Simulation summary

hafnia (HfO2), recoil event initiated on the oxygen sublattice, monoclinic baddeleyite structure, axes a < b < c, β = 99°, bonded to 3 Hf, 192-atom cell at 0 K, kicked along [0.79 -1 0.68], 33° from pointing at a bonded neighbour, on a line that passes 1.0 Å from the O atom 2.6 Å ahead / r2SCAN molecular dynamics (remark: this method missed its lab check in oxides) / threshold displacement energy (for any lasting damage) 28.4 eV / threshold displacement energy (for a Frenkel pair, not necessarily of the struck atom) 28.4 eV
TiSi2 (Fddd), Br trapped at a vacancy of Ti, Br next to 4 Ti and 10 Si, one Si atom moved from its own site to a site of Ti, including the vacancy's formation, Br taken from HBr with release of H2, removed Ti referred to the pure element / RPBE on rescaled r2SCAN geometries (remark: not checked against measurements) / solution energy (without zero-point energy) 6.06 eV / solution energy (with zero-point energy from r2SCAN) 6.07 eV
initially clean rutile TiO2(110) with 3.5 adsorbed HBr molecules per nm², reaction HBr(g) → HBr(surface, split or whole), 1.15 nm² cell / rev-vdW-DF2//r2SCAN+rVV10 (remark: not checked against measurements; sensitive to the slab's thickness) / mean reaction energy (from zero up to this coverage) -1.16 eV / mean reaction energy (from 2.6 per nm² up to this coverage) -0.95 eV
AlMe2Cl adsorbed on bare monoclinic ZrO2(001), coverage 0.93 per nm², reacted: split into AlC2H6 (on O) and Cl (on Zr), 1 Al-Cl bond opened / r2SCAN+rVV10 (remark: not checked against measurements; counts from the monomer, though the vapour can be largely dimers; the surface is metastable, as it has a lower form; other products may be lower) / reactive adsorption energy from the gas (negative if exothermic) -4.03 eV
HgBr2 crystal, molecular crystal, space group Cmc21, 2 formula units per primitive cell / r2SCAN-D4//rev-vdW-DF2 (remark: the same calculation in rev-vdW-DF2 missed its lab check on differences between like compounds; melting and decomposition are ignored) / log10 of the vapor pressure in Pa (25 °C) -0.7 / log10 of the vapor pressure in Pa (75 °C) 1.2 / log10 of the vapor pressure in Pa (125 °C) 2.7 / log10 of the vapor pressure in Pa (175 °C) 3.8 / sublimation temperature at a vapor pressure of 1 Torr 378 K
amorphous SiO2 film surface with an areal OH density of 4.1/nm², bis(cyclopentadienyl)dihydridomolybdenum adsorbed on a full inhibitor layer of bis(dimethylamino)dimethylsilane (bound by SiMe2(NMe2)2 + H* → SiC4H12N* + C2H7N; 2.1 per nm²), less one molecule per cell,, 1.45 nm² cell, gas at 10 Pa / transition-state theory on optB88-vdW//r2SCAN+rVV10 (remark: not checked against measurements; one patch of a glass that a learned potential made; the reference layer relaxed to a lower form; the slab has a lower form; with estimated vibrations) / log10 of the equilibrium fractional coverage by the intact molecule, ignoring reactions (250 °C) -4.1
B4C (Cm), interstitial As / r2SCAN (remark: the guest may have taken a host atom's site) / distance from the As atom to its nearest neighbour, B (charge +3) 1.87 Å / distance from the As atom to its nearest neighbour, B (charge +2) 1.85 Å / distance from the As atom to its nearest neighbour, B (charge +1) 1.86 Å
vanadium tetrafluoride (VF4) (P21/c, #14) / RPBE//rev-vdW-DF2 (remark: not checked against measurements; has imaginary modes; open d shells are described poorly without a U) / harmonic free energy of formation at 200 °C (from solid V and F2 gas at 1 bar) -2.387 eV/atom / harmonic free energy of formation at 300 °C (from solid V and F2 gas at 1 bar) -2.323 eV/atom / harmonic free energy of formation at 400 °C (from solid V and F2 gas at 1 bar) -2.261 eV/atom
amorphous mixed oxide of indium, gallium and zinc in the atomic proportions 1:3:6, O atom (bonded to 2 Ga and 2 Zn; 3.07 Å from the defect) at an O vacancy holding one H (charge -1; as H on metal; the missing O was bonded to 1 In, 2 Ga and 1 Zn; nearest metals Ga at 1.7 Å, Ga at 1.7 Å, Zn at 1.9 Å, In at 2.6 Å and Ga at 3.2 Å) / HSE06 on r2SCAN geometries (remark: such values missed their lab check; a learned potential made the glass; metals trap two of the electrons, and in HSE06 such forms are almost never as stable as charge +1) / quadrupole coupling C_Q of ¹⁷O 2.72 MHz
3C-silicon carbide (F-43m, #216), Zn incorporated on the C sublattice, charge +1, 3 unpaired electrons / PBEsol (partly with r2SCAN force constants) + T-matrix (remark: not checked against measurements; the defect's scattering is probably a little low; a weak resonance can come from the cell's size; leaves out scattering by the defect's spin or reorientation; from a small supercell, whose images affect the defect strongly) / resonant phonon-scattering frequency 3.7 THz
IGZO (InGaZnO4) (P2/m, #10), Fe incorporated on the Ga sublattice, Ga and Zn ordered in rows, charge 0, spin 5/2, about Cs symmetry, nucleus: Ga with 5 O at 1.87 to 2.17 Å, 3.31 Å from the atom with the most spin, mean of 2 alike / DD-PBE0 on HSE06 geometries / quadrupole coupling eQVzz/h of ⁶⁹Ga 10.8 MHz / net spin on the atom (in its Voronoi cell) 0.006 electrons
Ga-Zn-O in the amorphous phase (Ga:Zn at. ratio 1:5), Zn atom (bonded to 4 O; 3.62 Å from the defect) at an O vacancy (charge 0; the missing O was bonded to 2 Ga and 1 Zn; nearest metals Ga at 1.4 Å, Ga at 1.6 Å, Zn at 1.7 Å, Zn at 3.3 Å and Zn at 3.4 Å) / r2SCAN (remark: not checked against measurements; a learned potential made the glass; with the core hole its sign may differ) / initial-state Zn 1s binding-energy shift (relative to its element's mean in the defect-free film) 0.13 eV / initial-state Zn 1s binding-energy shift (relative to the same atom without the defect) -0.02 eV
the gas-phase dissociation C6F12O⁻ → CF3CF2C(O)C(CF3)2 + F⁻, parent molecule: perfluoro(2-methyl-3-pentanone) / ωB97M-V//ωB97X-D3(BJ) (remark: not checked against measurements) / dissociation energy at 0 K 2.80 eV
clean GaAs(001)-c(4×4)β, reaction PH3(g) → PH2* + H* (dissociative adsorption) at the two atoms of one dimer (bare As and bare As), the dimer is the middle one of its block, 1.28 nm² cell / rev-vdW-DF2//r2SCAN+rVV10 (remark: r2SCAN+rVV10 missed its lab check on barriers) / activation barrier (from the adsorbed state) 1.84 eV / transition-state energy (relative to the separated reactants) 1.59 eV / overall barrier (largest rise from any state to a later one) 1.84 eV
ordered Mg0.5Cd0.5Ag (Fm-3m, #225) / r2SCAN + Boltzmann transport (remark: this method missed its lab check) / phonon-limited resistivity at 295 K 4.39 μΩ cm / phonon-limited resistivity at 373 K 5.60 μΩ cm / phonon-limited resistivity at 673 K 10.2 μΩ cm
amorphous Si2N2O substrate exposing 1.7 NH2, 3.4 OH and 3.4 NH sites per square nanometer, reaction O-H* + RuO4 → O-RuO3(OH)*, 1.18 nm² cell, gas at 10 Pa / transition-state theory on optB88-vdW//r2SCAN+rVV10 (remark: r2SCAN+rVV10 missed its lab check on sticking probabilities; an electron probably moves on adsorption; its edge-sharing tetrahedra may be unusually reactive; one patch of a glass that a learned potential made; the product can fall back, so it assumes a further step that takes 1 s; the slab has a lower form) / log10 of the net rate per site in s⁻¹, ignoring competing reactions (150 °C) -15.0 / log10 of the net rate per site in s⁻¹, ignoring competing reactions (250 °C) -14.6 / log10 of the net rate per site in s⁻¹, ignoring competing reactions (350 °C) -14.4 / log10 of the net rate per site in s⁻¹, ignoring competing reactions (450 °C) -14.2
charge-compensated Er-doped tetragonal Hf0.5Zr0.5O2 (P42/nmc) with Er on 12.5% of cation sites and vacancies on 3.12% of O sites, stress-free, one quasi-random Hf14Zr14Er4O62 cell / r2SCAN (remark: not checked against measurements; 4f levels left out) / calculated band gap (counting any defect levels) 4.49 eV
rhombohedral-stacked WSe2 bilayer in the AbA BcB configuration, at -4% biaxial strain, sites lettered from the bottom, anions in capitals / rev-vdW-DF2 in Quantum ESPRESSO on VASP's geometries (remark: not checked against measurements) / electrostatic potential step (vacuum above minus below) -34.7 mV
dissociative ionization of gas-phase NbF5(CO) by electron impact to give NbF4(CO)⁺ + F + 2e⁻ / B2GP-PLYP-D3(BJ)//ωB97X-D3(BJ) (remark: not checked against measurements) / thermochemical threshold energy at 0 K 13.04 eV
diamond-cubic Ge (Fd-3m), interstitial Ge, net spin 0 μB at charge +2 and 1 μB at charge +1 / HSE06 (remark: one charge is never the lowest (negative U); one vibration describes it poorly; such barriers missed their lab check, and real ones can be far lower) / classical capture barrier from the configuration-coordinate curves (hole capture at charge +1) 0.06 eV
the gas-phase reaction Ti(NMe2)3(acac) → Ti(NMe2)3 + acac, acac: acetylacetonato / a collision-limit estimate on ωB97M(2)//PBE0-D3(BJ) (remark: not checked against measurements) / log10 of an upper bound on the high-pressure rate constant in s⁻¹ (200 °C) -28.3 / log10 of an upper bound on the high-pressure rate constant in s⁻¹ (300 °C) -19.7 / log10 of an upper bound on the high-pressure rate constant in s⁻¹ (400 °C) -13.7
clean Mo(110) surface, Sn atom (bonded to 4 Mo of the surface) of reacted SnCl4 (split into Sn (on Mo) and 4 × Cl (on Mo)), coverage 0.89 per nm² / RPBE ΔSCF on r2SCAN+rVV10 geometries (remark: its lab check passed, but had no case like this; its calibration, in a metal, may not carry over; other products may be lower) / core-level Sn 3d5/2 binding energy (from the Fermi level, calibrated to one measured line) 484.16 eV
pseudomorphic Mo on bare TiC(100) / r2SCAN+rVV10 / biaxial misfit strain (positive if stretched) (against its own bcc (100)) -2.8 %
zinc-blende SiGe (F-43m), Ga on Si's site next to a vacancy of Si, an ordered alloy, net spin 1 μB at charge 0 and 0 μB at charge -1 / HSE06 (remark: the same atoms are lower as another defect; the spin is unsure; may be a broken-symmetry spin state; such values missed their lab check) / relaxation energy (charge 0, from the geometry of charge -1) 0.07 eV / Huang Rhys factor (charge 0, from the geometry of charge -1) 6.0 / effective phonon energy (charge 0, along the 0/-1 configuration coordinate) 11 meV / relaxation energy (charge -1, from the geometry of charge 0) 0.14 eV / Huang Rhys factor (charge -1, from the geometry of charge 0) 11 / effective phonon energy (charge -1, along the 0/-1 configuration coordinate) 12 meV